- MnP-type RhSb: r²SCAN one-dimensional rms displacement of Rh atoms at 0 K 0.037 Å, one-dimensional rms displacement of Sb atoms at 0 K 0.033 Å